Simulation summary

orthorhombic TaTiO4 (Cmmm, #65) (-3% uniaxial strain along [010], other dimensions held) was studied in GGA-PBE, where its average nearest-neighbour interatomic distance equals 1.990 angstrom, its smallest first-neighbour distance of titanium equals 1.976 angstrom and its distance from Ti to its farthest first-shell neighbor equals 2.017 angstrom. hexagonal AlNiY3S7 (P63, #173) (+2% biaxial strain in the (0001) plane, other dimensions held) was studied in GGA-PBE (remark: not the ground state), where its average nearest-neighbour interatomic distance equals 2.447 angstrom.